According to DFT-r2SCAN, a Zn atom (bonded to 4 O at 1.88 to 2.03 Å) in InGaZnO₄ (amorphous, low density, 5.53 g/cm³) (pristine, quenched model 2) (remark: such values missed their lab check; a learned potential made the glass) has a quadrupole coupling C_Q of ⁶⁷Zn of -25.4 MHz and a field-gradient asymmetry η of 0.33.

At the HSE06 on r2SCAN geometries level, a Zn atom (bonded to 4 O at 1.92 to 2.04 Å) in amorphous In-Ga-Zn-O (In:Ga:Zn = 2:1:3) (pristine, quenched model 2) (remark: such values missed their lab check; a learned potential made the glass) shows a quadrupole coupling C_Q of ⁶⁷Zn of 16.3 MHz.

According to DFT-r2SCAN, a Zn atom (bonded to 4 O; 2.78 Å from the defect) at an O vacancy holding one H (charge -1; as H on metal; the missing O was bonded to 2 Ga and 2 Zn; nearest metals Ga at 1.8 Å, Zn at 2.6 Å, Zn at 2.8 Å, Zn at 3.3 Å and Zn at 3.4 Å) in amorphous Ga-Zn-O with Ga:Zn = 1:2 (remark: such values missed their lab check; a learned potential made the glass; metals trap two of the electrons, and in HSE06 such forms are almost never as stable as charge +1; includes a lasting rearrangement of the glass) has a quadrupole coupling C_Q of ⁶⁷Zn of 29.1 MHz and a field-gradient asymmetry η of 0.51.

According to HSE06 on r2SCAN geometries, a Zn atom (bonded to 3 O; 3.17 Å from the defect) at an O vacancy holding one H (charge +1; as H on metal; the missing O was bonded to 2 Ga and 1 Zn; nearest metals Ga at 1.8 Å, Zn at 2.3 Å, Ga at 2.3 Å, Zn at 3.1 Å and Ga at 3.1 Å) in amorphous In-Ga-Zn-O (In:Ga:Zn = 1:3:6) (remark: such values missed their lab check; a learned potential made the glass) has a quadrupole coupling C_Q of ⁶⁷Zn of 54.9 MHz.

At the DFT-r2SCAN level, a Zn atom (bonded to 5 O; 3.56 Å from the defect) at an O vacancy holding one H (charge +1; as H on metal; the missing O was bonded to 3 In; nearest metals In at 2.0 Å, In at 2.0 Å, In at 2.2 Å, Ga at 3.5 Å and Zn at 3.7 Å) in amorphous In-Ga-Zn oxide (In:Ga:Zn = 3:1:2) (remark: such values missed their lab check; a learned potential made the glass) shows a quadrupole coupling C_Q of ⁶⁷Zn of 13.7 MHz and a field-gradient asymmetry η of 0.69.

According to HSE06 on r2SCAN geometries, a Zn atom (bonded to 4 O; to 5 O without the defect; 2.79 Å from the defect) at interstitial H (charge -1; as H on metal; nearest metals In at 1.8 Å, Ga at 2.3 Å, Ga at 2.7 Å, Zn at 2.8 Å and Zn at 3.0 Å) in amorphous In-Ga-Zn oxide (In:Ga:Zn = 4:2:3) (remark: such values missed their lab check; a learned potential made the glass; usually not the lowest form at this charge) has a quadrupole coupling C_Q of ⁶⁷Zn of 36.6 MHz.

At the LAK on r2SCAN geometries level, a Zn atom (bonded to 5 O at 1.96 to 2.39 Å) in amorphous In-Zn oxide (In:Zn = 1:5) (defect-free, quenched sample 2) (remark: such values missed their lab check; a learned potential made the glass; the sign means little, as η is near 1) shows a quadrupole coupling C_Q of ⁶⁷Zn of -14.8 MHz.

At the LAK on r2SCAN geometries level, a Zn atom (bonded to 4 O at 1.91 to 2.05 Å) in amorphous In-Ga-Zn-O (In:Ga:Zn = 2:1:1) (pristine, quenched model 4) (remark: such values missed their lab check; a learned potential made the glass) shows a quadrupole coupling C_Q of ⁶⁷Zn of 31.9 MHz.

At the DFT-r2SCAN level, a Zn atom (bonded to 4 O at 1.92 to 2.01 Å) in amorphous In-Ga-Zn-O (In:Ga:Zn = 1:1:2) (pristine, quenched model 5) (remark: such values missed their lab check; a learned potential made the glass) shows a quadrupole coupling C_Q of ⁶⁷Zn of 21.1 MHz and a field-gradient asymmetry η of 0.65.

At the r2SCAN with semicore states level, a Zn atom (bonded to 5 O at 1.97 to 2.47 Å) in amorphous In-Ga-Zn-O (In:Ga:Zn = 3:2:1) (pristine, quenched model 2) (remark: such values missed their lab check; a learned potential made the glass) shows a quadrupole coupling C_Q of ⁶⁷Zn of 14.7 MHz.

At the HSE06 on r2SCAN geometries level, a Zn atom (bonded to 4 O at 1.97 to 2.00 Å) in amorphous In-Ga-Zn-O (In:Ga:Zn = 5:1:6) (pristine, quenched model 3) (remark: such values missed their lab check; a learned potential made the glass) shows a quadrupole coupling C_Q of ⁶⁷Zn of 11.2 MHz.

At the HSE06 on r2SCAN geometries level, a Zn atom (bonded to 4 O at 1.90 to 2.09 Å) in amorphous In-Ga-Zn-O (In:Ga:Zn = 5:1:3) (pristine, quenched model 1) (remark: such values missed their lab check; a learned potential made the glass) shows a quadrupole coupling C_Q of ⁶⁷Zn of -29.8 MHz.